Computed values

## orthorhombic WAl2(100) surface in Cmmm, 3.7 Å film
PET-OMat-S (machine-learned potential) results
surface formation energy: 1.7 J m⁻²

## zinc-blende CdTe in F-43m, (110) surface, 11.7 Å film
PET-OMat-S (machine-learned potential) results
surface formation energy: 0.2 J m⁻²

## hexagonal close-packed Zr(10-11) surface, 14.8 Å film
DFT-PBE results
surface formation energy: 1.6 J m⁻²
experiment: Zr (α (hcp), P63/mmc): mean surface energy = 1.9 J/m²

## orthorhombic SrZrO3(001) surface in Pnma, 8.6 Å film
DFT-PBEsol results
surface formation energy: 1.2 J m⁻²

## orthorhombic In2NP(100) surface in Pmn21, 3.8 Å film
PET-OMat-S+D3(BJ) (machine-learned potential) results
surface formation energy: 0.8 J m⁻²

## orthorhombic AgSi4(100) surface in Fmmm, 7.4 Å film
DFT-PBEsol results
surface formation energy: 0.4 J m⁻²

## orthorhombic In2GaNAs2(100) surface in Imm2, 3.9 Å film
DFT-r2SCAN results
remark: doubtful: it includes the strain energy of another functional's geometry
surface formation energy: 0.4 J m⁻²

## rhombohedral TiRh(11-20) surface in R-3m, 10.2 Å film
AM05 results
surface formation energy: 2.1 J m⁻²

## trigonal GeSiCSn(11-20) surface in P3m1, 5.6 Å film
DFT-PBEsol results
surface formation energy: 1.1 J m⁻²

## rhombohedral Li5NCl2(11-20) surface in R-3m, 5.4 Å film
r²SCAN+D3(BJ) results
surface formation energy: 0.7 J m⁻²

## trigonal Ge2SiC(11-20) surface in P3m1, 8.8 Å film
DFT (LDA) results
remark: doubtful: it includes the strain energy of another functional's geometry
surface formation energy: 0.6 J m⁻²

## MgPb in R-3m, (11-20) surface, 8.9 Å film
PET-OMat-S (machine-learned potential) results
surface formation energy: 0.4 J m⁻²

## PdSeS in Pca21, (100) surface, 8.8 Å film
PET-MAD-S 1.6 (machine-learned potential) results
surface formation energy: 0.7 J m⁻²

## tetragonal ordered Cd0.5Zn0.5O(110) surface in P4/mmm, 9.1 Å film
DFT-PBEsol results
surface formation energy: 0.5 J m⁻²

## D023 HfAl3 in I4/mmm, (100) surface, 5.9 Å film
MACE-MPA-0 (machine-learned potential) results
surface formation energy: 1.7 J m⁻²

## trigonal Ga3P2As(11-20) surface in P3m1, 5.8 Å film
PET-OMat-S+D3(BJ) (machine-learned potential) results
surface formation energy: 1.0 J m⁻²

## trigonal ordered Cd0.5Hg0.5Se(11-20) surface in P3m1, 4.3 Å film
PET-OMat-S (machine-learned potential) results
surface formation energy: 0.1 J m⁻²

## bcc In(110) surface, 5.4 Å film
PET-OMat-S (machine-learned potential) results
surface formation energy: 0.3 J m⁻²
experiment: In (I4/mmm): mean surface energy = 0.63 J/m² (generally measured just below the melting point)

## orthorhombic ZrTi2N3(010) surface in Immm, 8.8 Å film
DFT-PBEsol results
remark: doubtful: it includes the strain energy of another functional's geometry
surface formation energy: 1.5 J m⁻²

## trigonal Ti2HfCN2(10-10) surface in P-3m1, 8.0 Å film
DFT-r2SCAN results
surface formation energy: 3.1 J m⁻²

## orthorhombic Pb3SeTe2(001) surface in Immm, 6.7 Å film
PET-OMAD-S (machine-learned potential) results
surface formation energy: 0.5 J m⁻²

## B1 MnO(110) surface, 9.4 Å film
DFT (LDA) results
remark: not the ground state; doubtful: it includes the strain energy of another functional's geometry
surface formation energy: 1.5 J m⁻²

## rhombohedral SiC(11-20) surface in R-3m, 7.7 Å film
non-SCC DFTB (tight binding) results
surface formation energy: 2.4 J m⁻²
experiment: SiC (phase not stated): mean surface energy = 2.8 J/m² (ceramic)

## rhombohedral ordered In0.4Al0.6As0.8Sb0.2(11-20) surface in R3m, 8.4 Å film
DFT-PBEsol results
surface formation energy: 0.6 J m⁻²